Computed values

DFT (PBEsol) gives O diffusion along the Σ3 (112)[1-10] symmetric tilt grain boundary in bcc Mo (remark: the same calculation in r2SCAN missed its lab check) an E_segr vs the solute in its ground-state site in bulk Mo (<0 = bound) of -1.59 eV.

ωB97M-V//ωB97X-D3(BJ) predicts that the gas-phase ion-pair formation e⁻ + HfCp(NMe2) → HfCp⁺ + NMe2⁻ + e⁻ (remark: not checked against measurements; spin-contaminated; a ground state's spin is unsure) has a 0 K thermochemical limit for the reaction of 9.36 eV.

HSE06 ΔSCF on r²SCAN+rVV10 geometries predicts that a C atom (bonded to 2 H and C, and to Ga of the surface) of intact adsorbed C2H4 on amorphous InGaZnO4 with 6.9 OH per nm² (coverage 0.86 per nm²) (remark: not checked against measurements; one small patch, and a learned potential made the glass; the surface is metastable, as it has a lower form; a bond of the surface opens) has a C 1s core-level shift (CLS) from the line of C with bonds to 2 H and to C in gas-phase C2H4 of -2.15 eV.

transition-state theory on r²SCAN+rVV10 gives imidazole adsorbed on amorphous SiO2 with 4.1 OH per nm² (1.45 nm² cell) (remark: not checked against measurements; one patch of a glass that a learned potential made; the slab has a lower form) an activation energy for molecular desorption from the Arrhenius equation at 250 °C of 1.21 eV, a log10 of the attempt frequency for molecular desorption in s⁻¹ at 250 °C of 17.0, a decadic logarithm of the molecular desorption rate constant in s⁻¹ at 150 °C of 2.6, a decadic logarithm of the molecular desorption rate constant in s⁻¹ at 250 °C of 5.3, a decadic logarithm of the molecular desorption rate constant in s⁻¹ at 350 °C of 7.2 and a decadic logarithm of the molecular desorption rate constant in s⁻¹ at 450 °C of 8.5.

harmonic transition-state theory on rev-vdW-DF2 predicts that the reaction TaNI* → TaI* + N* on N-terminated ε-TaN(10-11) (remark: this method missed its lab check on barriers; the saddle has no imaginary mode on a rigid slab) has a log₁₀ of the forward rate constant k_f (s⁻¹) at 200 °C of -1.6, a log₁₀ of the forward rate constant k_f (s⁻¹) at 300 °C of 0.9, a log₁₀ of the forward rate constant k_f (s⁻¹) at 400 °C of 2.7 and a log10 of the backward rate constant in site⁻¹ s⁻¹ at 300 °C and unit coverages of 9.0.

rev-vdW-DF2 predicts that atomic hydrogen adsorbed on rhodium (111) with CO preadsorbed at 9.9 per nm² (1.01 nm² cell) (remark: this method missed its lab check on clean surfaces) has an E_f [reference species: H2(g)] of -0.28 eV and a ΔE_ads relative to the clean surface (positive = weaker adsorption) of 0.24 eV.

transition-state theory on optB88-vdW//r²SCAN+rVV10 predicts that methylsilane adsorbed on amorphous Si2N2O substrate exposing 1.7 NH2, 3.4 OH and 3.4 NH sites per square nanometer (1.18 nm² cell, gas at 10 Pa) (remark: not checked against measurements; one patch of a glass that a learned potential made; the slab has a lower form) has a log10 θ_mol,eq (fractional, non-reactive) at 250 °C of -7.0.

scalar-relativistic r²SCAN predicts that an isolated pair of neutral Xe and Cs atoms (lowest electronic state found) has a HOMO eigenvalue at an interatomic distance of 2.4 Å of -2.20 eV, a HOMO eigenvalue at an interatomic distance of 2.6 Å of -2.16 eV, a HOMO eigenvalue at an interatomic distance of 2.8 Å of -2.14 eV, a HOMO eigenvalue at an interatomic distance of 3 Å of -2.13 eV, a HOMO eigenvalue at an interatomic distance of 3.25 Å of -2.14 eV and a HOMO eigenvalue at an interatomic distance of 3.5 Å of -2.16 eV.

PBEsol on r²SCAN geometries predicts that P substituting for Si at the (111) coherent twin boundary in cubic silicon carbide (F-43m, No. 216) (a rotation twin, charge +1) (remark: not checked against measurements) has a dopant segregation energy at the site closest to the fault plane, taken from the side of the polar fault with the lower dopant energy, negative values meaning segregation is favored of 0.142 eV and a dopant segregation energy at the most favorable site near the fault, taken from the side of the polar fault with the lower dopant energy, negative values meaning segregation is favored of 0.004 eV.

TASK on r²SCAN+rVV10 geometries gives 2H-stacked WSe2 (P63/mmc) in which rhenium substitutes for 4.17% of the tungsten atoms (impurity density 6.7×10²⁰ cm⁻³) (bulk layered crystal, periodic array of neutral dopants, at the undoped r2SCAN+rVV10 lattice, site symmetry mm2, no spin-orbit coupling) (remark: not checked against measurements) a calculated E_g (undoped host) of 1.395 eV.

LC-ωPBE-D3(BJ)/SMD//B3LYP-D4 gives the aqueous cleavage of the Si-Ge bond of Si(OSiH3)2(GeH3)-GeH3 (a cluster model of SiGe under its native oxide) by OH⁻ (3 further explicit waters, etchant at 1 mol/L, associative path) (remark: this method missed its lab check) a ΔG of the reactant complex vs. separated reactants (25 °C) of 37.7 kJ/mol, a G(TS1) − G(separated reactants) for Si–O bond formation with H transfer at 25 °C of 42.3 kJ/mol, a free-energy difference at 25 °C (first intermediate, an adduct, minus separated reactants) of 8.5 kJ/mol, a ΔG(IM2) relative to isolated reactants (bond cleaved, new group on central atom, T = 25 °C) of -16.0 kJ/mol, a Gibbs free energy change at 25 °C from the isolated reactants to the third transition state (transfer of hydrogen) of -13.3 kJ/mol and a Gibbs free energy change from the separated reactants to the product complex at 25 °C of -110.7 kJ/mol.

RPBE//rev-vdW-DF2 gives the elementary step CH3CO* + * → CH2CO* + H* on Ru(10-15) an energy barrier for the surface reaction from the adsorbed initial state of 0.69 eV.